Simulation summary

β-Si3N4(0001) termination carrying 6.0 OH + 6.0 NH per nm², Ta atom (bonded to 5 Cl, and to O of the surface) of intact adsorbed TaCl5, coverage = 0.67/nm2 by PBEsol ΔSCF on r2SCAN+rVV10 geometries (remark: not checked against measurements; the surface is metastable, as it has a lower form; a bond of the surface opens; less sure, as electrons probably drifted into a level that the hole pulls down; less sure for a transition metal in a compound) -> Ta 4f7/2 XPS peak shift in binding energy, referenced to Ta with 5 bonded Cl neighbours in TaCl5 vapour -1.59 eV
the reaction Al(CH3)2Br* → Al(CH3)2* + Br* on Al-terminated D023-ZrAl3(110) by harmonic transition-state theory on r2SCAN+rVV10//rev-vdW-DF2 (remark: the same calculation in rev-vdW-DF2 missed its lab check on barriers) -> log10 k_fwd (s⁻¹) at 200 °C 11.8, log10 k_fwd (s⁻¹) at 300 °C 11.9, log10 k_fwd (s⁻¹) at 400 °C 11.9, base-10 logarithm of the per-site reverse rate constant in s⁻¹ at 300 °C and unit coverages 11.3, base-10 logarithm of the reactive sticking coefficient at 300 °C 0.0
a-InGaZnO (In:Ga:Zn = 2:1:3), O atom (of a hydroxyl; neighbours Zn at 1.98 Å (which has 4 O), Zn at 2.00 Å (4 O), Zn at 2.09 Å (4 O); H at 1.022 Å; 1.02 Å from the defect) at interstitial H (charge +1; as a hydroxyl; nearest metals Zn at 2.3 Å, Zn at 2.3 Å, Zn at 2.7 Å, Zn at 2.7 Å and Ga at 2.8 Å) by r2SCAN with half a core hole (remark: such values missed their lab check; a learned potential made the glass) -> O K-edge absorption onset shift relative to the same atom without the defect 2.17 eV, centre-of-gravity shift of the O K-edge absorption spectrum with respect to the same atom in the defect-free cell 1.54 eV
silicon carbide (F-43m), B_Si at the Si core of the 90° Shockley partial dislocation, Burgers vector 1/6⟨112⟩, line along ⟨110⟩, glide plane (111), core structure: glide set, with the double-period reconstruction, one defect per 12.3 Å of line by HSE06 on r2SCAN geometries (remark: the same calculation in r2SCAN missed its lab check in Si) -> binding energy to the dislocation (positive = attractive) at a Fermi level 0.64 eV above the VBM 2.99 eV, binding energy to the dislocation (positive = attractive) at a Fermi level 2.23 eV above the VBM 0.67 eV
α-cristobalite SiO2(101) slab with single (Q3) silanols at a coverage of 4.9 nm⁻², C atom (bonded to 3 H and Ga; one of 2 alike) of intact adsorbed GaMe2Cl, coverage = 0.61/nm2 by PBEsol ΔSCF on r2SCAN+rVV10 geometries (remark: not checked against measurements) -> core-level C 1s binding-energy shift (relative to C bonded to 3 H and Ga in gaseous GaMe2Cl) -0.91 eV
wurtzite ZnS doped with 25% Ca on the cation sites, σ = 0, Zn36Ca12S48 SQS (one configuration), homogeneous P reversal, wurtzite → h-BN-like → inverted wurtzite by HSE06 on r2SCAN+rVV10 geometries (remark: not checked against measurements) -> activation barrier for ferroelectric switching 192.9 meV per formula unit
clean GaAs(110), etch step *Ga + *AsH2 + HF(g) → *Ga-F + AsH3(g) (HF turning AsH2 into AsH3; once the site has reacted with 2 HF), lateral cell size: 1.35 nm² by r2SCAN+rVV10 -> out-of-plane dipole change per cell at the transition state (relative to the surface before reaction, positive outwards) 0.29 e Å, Δμ per cell along the outward normal (final minus initial surface, any gaseous product removed) -0.09 e Å
Os2Al3 (I4/mmm), free-standing 0.63 nm diameter [110] nanowire, 10 atoms per repeat, as Al6Os4 by RPBE on rescaled r2SCAN geometries (remark: functionals differ widely on its moments) -> electronic density of states at the Fermi energy, N(E_F) 0.707 states/(eV atom)
Ge4SeS3 (P-1), W_Ge defect, chemically ordered alloy, 2i site, 3 S neighbors, mean bond length 2.44 Å by DD-RSH-CAM -> emission FWHM at 300 K for hole capture in charge state 0 0.31 eV
neutral hydrolysis of the Zr–N bond of ZrF3-NHZr(OH)3 (a model cluster for the oxidized zirconium nitride surface) in water, hydrolysis in pure water, 3 additional explicit water molecules by ωB97M-V/C-PCM//B3LYP-D4 (remark: this method missed its lab check; includes the metal's uptake of water; the metal may hold too few waters; forms with a further bridge, which can be much lower, were left out) -> ΔG_TS relative to the free reactants for Zr–N bond scission at 25 °C -156.3 kJ mol⁻¹
bare TiSi2 (001) substrate (C54 phase), C atom (bonded to 3 H and N, and to Ti of the surface; one of 2 alike) of intact adsorbed Ta(NMe2)5, coverage = 0.64/nm2 by RPBE ΔSCF on r2SCAN+rVV10 geometries (remark: its lab check passed, but had no case like this; the thin slab distorts; the surface is metastable, as it has a lower form; at best metastable, as a reacted form is lower) -> C 1s core-level binding energy relative to E_F (calibrated against one experimental peak) 285.82 eV
Mg-doped, O-deficient Pca2_1 ZrO2 with Mg on 3.12% of cation sites and O vacancies on 1.56% (charge-compensating) plus 1.56% (uncompensated) of the O sites, 0 GPa, Zr31MgO62 quasirandom supercell, single configuration by r2SCAN+rVV10 -> average AIM (Bader) charge of Mg 1.77 e, average AIM (Bader) charge of Zr 2.65 e, average AIM (Bader) charge of O -1.35 e